DFT results

| formula | symmetry | case | functional | minimum distance between the two zirconium atoms [Å] |
|---|---|---|---|---|
| Zr₂Sc₁₆As₆P₉S₃ | #2 | pair arrangement: intermediate | DFT (r2SCAN) | 5.139 |
| Ba₇ZrCa₄Au₄ | #8 | pair arrangement: intermediate | DFT (r2SCAN) | 6.674 |
| ZrAl8B18 | C2/c | middle pair | DFT (r2SCAN) | 4.549 |